DFT results

With r2SCAN+rVV10, we obtain for Rb₂AcSbTe₄ [P2/m] an a-axis hole effective mass of 0.60 m_0, a hole effective mass along b of 1.5 m_0 and a hole effective mass perpendicular to the ab plane of 42 m_0.

With r2SCAN+U, we obtain for Mg₂NiO₃ [Immm] an a-axis hole effective mass of 0.84 m_0, a hole effective mass along the c axis of 3.6 m_0 and a hole effective mass along b of 12 m_0.